Computed values

We ran transition-state theory on r2SCAN+rVV10 (no better than guessing on published processes) on the initial uptake of tricarbonyl(1,3-cyclohexadiene)ruthenium after the inhibitor bis(dimethylamino)dimethylsilane (100 Pa; a full layer wherever it stays) on clean TiN(100) vs. amorphous Si₃N₄ (4.3 NH₂/nm², 4.3 NH/nm²) (partial pressure of the precursor: 10 Pa) (remark: this method missed its lab check on sticking probabilities; first steps on ideal surfaces, not a film's selectivity; one patch of a glass that a learned potential made; the slab has a lower form; this approach missed its lab check on selectivity; uptake on TiN(100) is rough) and found that its base-10 logarithm of the TiN(100)-to-Si₃N₄ uptake rate ratio at 150 °C is -8.7 and its base-10 logarithm of the TiN(100)-to-Si₃N₄ uptake rate ratio at 250 °C is -7.4.